First-principles data

According to MACE-MPA-0 (machine-learned potential), TaNi4Al5 [P4/mmm] (+1% biaxial strain in the (001) plane) has a volume per atom of 13 Å^3/atom.
At the HLE16 level, monoclinic CaV₃O₈ (calcium vanadium oxide) [P2₁/m] shows a total magnetic moment per atom of 0.1 Bohr magnetons per atom.
According to DFT-LDA, orthorhombic intermetallic HfV₅ [Cmmm] has a density of states N(E) averaged over approximately EF ± 0.2 eV of 1.701 states/eV per atom.
At the PET-OMAD-S (machine-learned potential) level, Sr3Ca5Ni2S12 [R32] (-2.4% biaxial strain in the (11-20) plane, other dimensions held) shows an E_strained − E_unstrained of 10.29 meV atom⁻¹ and an average of the two in-plane principal stresses (tension taken as positive) of -3.489 GPa.
According to vdW-DF-cx, orthorhombic CaMgMn₄O₁₀ (calcium magnesium manganese oxide) [Amm2] (remark: not the ground state; doubtful: it includes the strain energy of another functional's geometry) has a ΔHf of -1.9 eV atom⁻¹.
According to r²SCAN, C8H6Te2 [P21/c] (at 1 GPa) has a hole conductivity effective mass (directional harmonic mean) of 1.013 m0.
According to GGA-PBEsol, monoclinic Be₂HgZnTeSe₃ [Cm] (-0.8% biaxial strain in the (001) plane) has a conduction-band effective mass of 0.11 m0.
According to mBEEF, monoclinic Ba₅BiPO₂ [Cm] has a ΔHf of -1.9 eV atom⁻¹.